Computed values

Formula  Symmetry  Method  Colour CIELAB (L*)  Colour CIELAB (a*)  Colour CIELAB (b*)  Colour CIELAB (C*)
AlGa$_{5}$Zn$_{6}$  C2/m  r2SCAN meta-GGA  92  0.00  -3  3
AgRh$_{3}$Zn$_{4}$  P4/mmm  r2SCAN meta-GGA  79  -1  2  2